DFT results

Task: estimate the PBEsol result for the (210) surface of FeBe3H4 (P-43m) (no spin) (remark: perhaps lowered by a distortion).
Answer: γ$_{surf}$ 1.17 J/m2

Task: estimate the r²SCAN result for Ge1 P2 (100) (Pbam, #55).
Answer: γ$_{surf}$ 0.04 J/m2

Q: What does r²SCAN give for the (001) surface of AgIn(SeO4)2 (C2/m)?
A: The γ$_{surf}$ is 0.35 J/m2.

Q: What does r2SCAN+U give for Fe3 O6 Rh1 (100) (Cm, #8)?
A: The γ$_{surf}$ is 0.96 J/m2.

Q: What does r2SCAN+rVV10 give for Hg1 Li2 Sn1 Te4 (010) (Pmn2$_1$, #31)?
A: The γ$_{surf}$ is 0.24 J/m2.

Task: estimate the r²SCAN result for the (21-31) surface of Co3NiAlSi3 (R3) (no spin).
Answer: γ$_{surf}$ 2.33 J/m2

Q: What does r²SCAN give for the (110) surface of RuCuZn2 (Cmcm)?
A: The γ$_{surf}$ is 1.63 J/m2.

Task: estimate the r²SCAN result for the (101) surface of CaC2 (P2).
Answer: γ$_{surf}$ 0.58 J/m2